When the band of the scissor of SiH2 bonded to Si (mixed with the scissor of SiH2 bonded to Ge and Si; one mode per cell) at the reacting site after the step Si2H6(g) → Si2H5* + H* (at the two atoms of one dimer (bare Si and bare Ge)) on bare Si(001)-2×1 (supercell cross-section 2.4 nm²) is calculated with rev-vdW-DF2 (remark: the product may have lower forms), the vibrational frequency in the harmonic approximation is 865 1/cm.